First-principles data

| formula | case | theory | remark | Ru 3d5/2 core-level binding energy (CLBE, Fermi-level reference, aligned to one measured peak) [eV] | Ru 3d5/2 core-level shift with respect to the substrate line [eV] | initial-state term of ΔEB(Ru 3d5/2) relative to the substrate line [eV] | final-state component of the Ru 3d5/2 CLS (referenced to the substrate line) [eV] |
|---|---|---|---|---|---|---|---|
| clean Ru(0001) | Ru atom (in C10H9Ru; bonded to 8 C, and to 3 Ru of the surface) of reacted RuCp2 (split into C10H9Ru (on Ru) and H (on Ru)), coverage 0.99 per nm² | r2SCAN ΔSCF on r2SCAN+rVV10 geometries | its lab check passed, but had no case like this; other products may be lower; less sure for a transition metal in a compound | 280.07 | 0.07 | -0.27 | 0.34 |